First-principles data

formula; system; functional; remark; result
amorphous Si3N4 slab with NH2 and NH densities of 4.3 and 4.3 nm⁻² bearing the N-MoCl4* species left when MoCl5 reacts with N-H* and gives off HCl; reaction MoCl4* + H2 → MoHCl3* + HCl, 1.16 nm² of surface per supercell; optB88-vdW//r2SCAN+rVV10; "not checked against measurements; its edge-sharing tetrahedra may be unusually reactive; one patch of a glass that a learned potential made; the precursor's own reaction is doubtful; the slab has a lower form"; "activation barrier (from the adsorbed state) 0.97 eV; transition-state energy (relative to the separated reactants) 0.86 eV; reaction energy (from the separated reactants to the separated products) 1.07 eV; reaction energy (from the separated reactants to the separated products, with the surface annealed) 0.82 eV"
clean TiN(100); "reaction [C4H9O3P]H* + MoCl5 → [C4H9O3P]MoCl4* + HCl at a full inhibitor layer of butylphosphonic acid (bound by BuPO3H2 → PC4H10O3* + ½ H2; 5.6 per nm²), 1.78 nm² of surface per supercell"; rev-vdW-DF2//r2SCAN+rVV10; "not checked against measurements; from a constrained structure, not a true saddle; the adsorbed precursor is ionized, so this holds only at about one per cell"; activation barrier (from the adsorbed state) 6.38 eV
amorphous Al2O3 with 7.2×10¹⁴ OH/cm²; reaction O-H* + SiMe2Cl2 → O-SiMe2Cl* + HCl (SiMe2Cl2 = dichlorodimethylsilane), 1.11 nm² of surface per supercell; optB88-vdW//r2SCAN+rVV10; "r2SCAN+rVV10 missed its lab check on barriers; one patch of a glass that a learned potential made; the slab has a lower form"; "activation barrier (from the adsorbed state) 0.02 eV; transition-state energy (relative to the separated reactants) -0.97 eV"
amorphous SiO2 with 4.1×10¹⁴ OH/cm²; reaction O-H* + Hf(MeCp)2Me2 → O-Hf(MeCp)2Me* + CH4 (Hf(MeCp)2Me2 = dimethylbis(methylcyclopentadienyl)hafnium), 1.45 nm² of surface per supercell; r2SCAN+rVV10; "this method missed its lab check on barriers; one patch of a glass that a learned potential made; the slab has a lower form"; "activation barrier (from the adsorbed state) 0.53 eV; transition-state energy (relative to the separated reactants) -0.52 eV"
H/Si(100)-(2×1) at one H per dimer atom; reaction Ru(tmm)(CO)3 → Ru(tmm)(CO)2* + CO (Ru(tmm)(CO)3 = tricarbonyl(trimethylenemethane)ruthenium), 1.18 nm² of surface per supercell; r2SCAN+rVV10; this method missed its lab check on barriers; "activation barrier (from the adsorbed state) 1.74 eV; transition-state energy (relative to the separated reactants) 1.34 eV"
H-terminated Si0.5Ge0.5(100)-(2×1) with one H per dimer atom; etch step (*Ge)(*GeH)(*Si)SiF + HF(g) → (*GeH)(*Si)SiF2 + *GeH (HF breaking the Si-Ge back bond), Si site, nearest neighbors before the step: F 1.61 Å, Si 2.36 Å, Ge 2.39 Å, Ge 2.46 Å, bond broken: 2.39 Å, cell area: 1.22 nm²; HSE06-D3(BJ)//r2SCAN+rVV10; "r2SCAN+rVV10 missed its lab check on barriers; one random arrangement of the alloy"; "activation barrier (from the adsorbed state) 1.62 eV; transition-state energy (relative to the separated reactants) 1.28 eV; reverse barrier 1.78 eV"
Ru(0001) (clean surface); "reaction RuCp2 → C10H9Ru* + H* (by C-H scission; RuCp2 = bis(cyclopentadienyl)ruthenium), 1.01 nm² of surface per supercell"; rev-vdW-DF2//r2SCAN+rVV10; "r2SCAN+rVV10 missed its lab check on barriers; a higher saddle may lie on the way; crowded by its periodic images; the adsorbed molecule has a nearly broken bond"; activation barrier (from the adsorbed state) 0.62 eV
amorphous HfO2 with 6.7×10¹⁴ OH/cm²; "reaction O-H* + Hf(NEtMe)4 → O-Hf(NEtMe)3* + HNEtMe (Hf(NEtMe)4 = tetrakis(ethylmethylamido)hafnium) at a full inhibitor layer of trimethoxy(propyl)silane (bound by Si(nPr)(OMe)3 + H* → SiC5H13O2* + CH4O; 2.5 per nm²), less one molecule per cell,, 1.19 nm² of surface per supercell"; ωB97M-V//r2SCAN+rVV10; "not checked against measurements; crowded by its periodic images; one patch of a glass that a learned potential made"; activation barrier (from the adsorbed state) 1.26 eV
Cu(111) (clean surface); "reaction IMe → C5H7N2* + H* (by C-H scission; IMe = 1,3-dimethylimidazol-2-ylidene), 0.88 nm² of surface per supercell"; rev-vdW-DF2//r2SCAN+rVV10; r2SCAN+rVV10 missed its lab check on barriers; "activation barrier (from the adsorbed state) 1.17 eV; transition-state energy (relative to the separated reactants) -0.31 eV"
Mo(110) (clean surface); reaction RuCpEt(CO)2 → Ru(C5H5)(CO)2* + Et* (RuCpEt(CO)2 = dicarbonyl(cyclopentadienyl)(ethyl)ruthenium), 1.12 nm² of surface per supercell; RPBE//r2SCAN+rVV10; r2SCAN+rVV10 missed its lab check on barriers; "activation barrier (from the adsorbed state) 0.57 eV; transition-state energy (relative to the separated reactants) -0.77 eV"
hydroxylated wurtzite ZnO(0001), with 5.6 bridging OH per nm²; reaction OH* + MeSO3H → O3SMe* + H2O (surface group's replacement), 1.08 nm² cell; r2SCAN+rVV10; "not checked against measurements; no saddle was found; the polar slab has an unscreened field; the product isn't quite the equation's"; "activation barrier (from the start of the path) 0.00 eV; overall barrier (largest rise from any state to a later one, desorption included) 1.23 eV"